First-principles data

| Formula | Functional | Interface energy per unit area [J/m2] |
|---|---|---|
| CaMg2 on Si(111) | r2SCAN | 0.06 |
| NiAl/CdSe(0001) contact | r2SCAN | 1.08 |
| NiP/InGaAs2(001) contact | r2SCAN | 1.08 |
| MoNi4/β-Ga2O3(-201) contact | r2SCAN | 2.01 |
| VPd2/AlN(0001) contact | r2SCAN | 2.01 |
| ScSi/ZnSe(110) contact | r2SCAN | -0.64 |
| YB2/InGaAs2(001) contact | r2SCAN | 0.16 |
| Eu/ZnO(10-10) contact | r2SCAN | -3.90 |
| YPt3/AlSb(001) contact | r2SCAN | -0.48 |
| Nb3Ge/ZnS(110) contact | r2SCAN | 0.66 |
| ScSi/Si(001) contact, with interfacial Ag | r2SCAN | 1.08 |
| Zr5Ge3 on SiGe(110) | r2SCAN | 0.72 |
| Mo2B/ZnTe(001) contact | r2SCAN | 1.70 |
| Mo3S4/H-terminated diamond(110) contact | r2SCAN | -0.26 |
| Ti2Cu3 on SiGe(110) | r2SCAN | -0.15 |
| TiC on α-Ga2O3(0001) | r2SCAN | -2.88 |
| ScRh/6H-SiC(000-1) contact | r2SCAN | 1.69 |
| LaPt5/β-Ga2O3(100) contact | r2SCAN | 0.56 |
| Au/CdZnTe2(001) contact | r2SCAN | 0.63 |
| TiAl/CdTe(110) contact | r2SCAN | 0.85 |
| PdSi/InAs(001) contact | r2SCAN | 0.64 |
| Ti3Cu4/Ge(110) contact | r2SCAN | -0.10 |
| ScNi2/H-terminated diamond(110) contact | r2SCAN | 0.80 |
| MoB/c-BN(001) contact | r2SCAN | 5.42 |